DFT results

When Tc on Ge's site in rutile GeO2 (P42/mnm) (charge +1, spin 1, about C2h symmetry, nucleus: Ge with 6 O at 1.87 to 1.95 Å, 3.48 Å from the atom with the most spin, mean of 2 alike) is calculated with PBEsol on HSE06 geometries (remark: the ground state is unsure), the e²qQ/h of ⁷³Ge is 17.5 MHz and the atomic spin population (Voronoi partitioning) is 0.005 electrons.